Calculations on a neutral Cu interstitial in Ga6PAs5 in C2 (36-atom cell, from the pure elements) with DFT-r2SCAN yield a defect formation energy of 2.39 eV.

Calculations on Sb substituting for As (next to 4 Al) in Al2BP2As in P3m1 (1 in 8) with r2SCANh yield a calculated widest gap near the Fermi level of 0.832 eV and a calculated gap between filled and empty levels of 0.832 eV.

With PET-MAD-S 1.6 (machine-learned potential), we obtain for ScCuGa in Pnma an energy of formation of -0.57 eV/atom.

With MACE-MPA-0 (machine-learned potential), we obtain for tellurium incorporated on the silicon sublattice in andalusite (Al2SiO5) (on 1 of 4 sublattice sites) a substitution energy of 7.59 eV.

With DFT-PBEsol, we obtain for Ga substituting for Pt in IrCo2Pt in P4/nmm (1 in 8) a substitution energy of -0.84 eV.

Calculations on Sb substituting for As in Sr5BiAs2 in Fmmm (1 in 8) with r2SCAN+SOC yield a density of states within about 0.4 eV of the Fermi level of 0.292 states/eV per atom.

With MACE-MPA-0 (machine-learned potential), we obtain for MnPt2Al4 in R-3m an energy of formation of -0.81 eV/atom.

With DFT-r2SCAN, we obtain for the Ga1 Pd1 Ru1 Zn1(110) surface in F-43m (8.5 Å slab) a mean distance to the nearest neighbour of 2.559 Å, a distance between the film's outermost nuclei of 6.631 Å and a shortest distance between two atoms of 2.514 Å.

With DFT-HSE06, we obtain for S2 Se7 Te1 Zn10 in P1 (dopants close together) a calculated widest gap near the Fermi level of 2.311 eV and a calculated gap between filled and empty levels of 2.311 eV.

With optB88-vdW, we obtain for tin incorporated on the antimony sublattice (site 2 of 2) in As1 B5 P2 Sb2 in R3m (on 1 of 6 sublattice sites) (remark: doubtful) a calculated widest gap near the Fermi level of 0.246 eV.

Calculations on the As2 C2 Nb3 Ti1(11-20) surface in P3m1 (8.2 Å slab) with r2SCAN+rVV10 (remark: doubtful: it includes the strain energy of another functional's geometry) yield a surface energy of 2.66 J/m2.

With HSE12s, we obtain for an atomically thin sheet of Mo4 Nb1 S1 Se9 in Cm (2-layer slab) (remark: doubtful) a work function of 5.82 eV.

With DFT-r2SCAN, we obtain for gallium incorporated on the aluminum sublattice (next to 8 Al, 2 Sc and 2 Ti) in Al6 Sc1 Ti1 in P4/mmm (on 1 of 24 sublattice sites) a density of states within about 0.4 eV of the Fermi level of 0.388 states/eV per atom.

With r2SCAN+SOC, we obtain for Pt substituting for Rh (11-fold site) in ScRh6P4 in P-6 (1 in 18) a density of states within about 0.4 eV of the Fermi level of 0.422 states/eV per atom.

With rMS-RPBEl, we obtain for a neutral carbon interstitial defect in Pt1 Si1 Ti1 in Pnma (24-atom simulation cell) a calculated gap between filled and empty levels of 0.000 eV.

With PBEsol+D3(BJ), we obtain for an atomically thin sheet of Bi1 Sb3 Se4 Te2 in Cm (2-layer slab) an electron affinity of 4.95 eV.